Calculated properties

At the HSE06 hybrid DFT level, the complex formed by an interstitial fluorine atom and hafnium-site niobium in monoclinic HfO2 (P2_1/c) (charge -2, spin 1, about C1 symmetry, nucleus: Hf with 7 O at 2.00 to 2.32 Å, 3.8 Å from the atom with the most spin) (remark: hardly checked against measurements for such a metal; the isotropic part lacks core polarization) shows an A_iso(¹⁷⁷Hf) of 4.89 MHz and a ¹⁷⁷Hf anisotropic hyperfine parameter b (A∥ = a + 2b) of 0.32 MHz.